First-principles data

Q: What does PET-OMAD-S (machine-learned potential) give for tetragonal InMoHf2 [P4/mmm, tetragonal] (remark: without LO-TO splitting)?
A: The highest zone-center phonon is 201 cm⁻¹.

Task: estimate the DFT-PBEsol result for hexagonal Pt2IrY3Mg3 [P-62m, hexagonal] (remark: without LO-TO splitting).
Answer: highest zone-center phonon 308 cm⁻¹

Task: estimate the DFT-PBEsol result for hexagonal AuAgCa2As2 [P-6m2, hexagonal] (remark: without LO-TO splitting).
Answer: highest zone-center phonon 230 cm⁻¹

Q: What does DFT-PBEsol give for monoclinic RhCa2F8 [C2/m, monoclinic] (remark: without LO-TO splitting)?
A: The highest zone-center phonon is 643 cm⁻¹.

Q: What does MACE-MPA-0 (machine-learned potential) give for Ba4BiI5 [Immm] (remark: without LO-TO splitting)?
A: The highest zone-center phonon is 102 cm⁻¹.

Task: estimate the MACE-MPA-0 (machine-learned potential) result for PdNiSn2 [P-3m1] (remark: without LO-TO splitting).
Answer: highest zone-center phonon 199 cm⁻¹

Q: What does PET-OMAD-S (machine-learned potential) give for orthorhombic Ru2LaB2 [Fddd, orthorhombic] (remark: without LO-TO splitting)?
A: The highest zone-center phonon is 714 cm⁻¹.

Q: What does MEAM (force field) give for FeCo6Ni5 [Immm] (remark: without LO-TO splitting)?
A: The highest zone-center phonon is 311 cm⁻¹.

Q: What does rigid-ion Morse (force field) give for Mg4NiO5 [C2/m] (remark: without LO-TO splitting)?
A: The highest zone-center phonon is 666 cm⁻¹.

Q: What does DFT-PBEsol give for monoclinic CrYLaN4 [P21/m, monoclinic] (remark: without LO-TO splitting)?
A: The highest zone-center phonon is 891 cm⁻¹.

Q: What does DFT-PBEsol give for rhombohedral Ni2BaGe [R-3m, rhombohedral] (remark: without LO-TO splitting)?
A: The highest zone-center phonon is 263 cm⁻¹.

Q: What does DFT-PBEsol give for orthorhombic ZnHgS2 [Pmc21, orthorhombic] (remark: without LO-TO splitting)?
A: The highest zone-center phonon is 325 cm⁻¹.

Task: estimate the SevenNet-l3i5 (machine-learned potential) result for tetragonal Zn4Au5Hf [P4/mmm, tetragonal] (remark: without LO-TO splitting).
Answer: highest zone-center phonon 143 cm⁻¹

Q: What does MACE-MPA-0 (machine-learned potential) give for monoclinic ZrMg2O4 [C2/m, monoclinic] (remark: without LO-TO splitting)?
A: The highest zone-center phonon is 672 cm⁻¹.

Q: What does DFT-PBEsol give for rhombohedral Ni4Pt2Co [R3m, rhombohedral] (remark: without LO-TO splitting)?
A: The highest zone-center phonon is 290 cm⁻¹.

Q: What does DFT-PBEsol give for La2Rh [R-3m] (remark: doubtful: it relaxed to a cell whose proportions differ from the given one's by over 8%; without LO-TO splitting)?
A: The highest zone-center phonon is 134 cm⁻¹.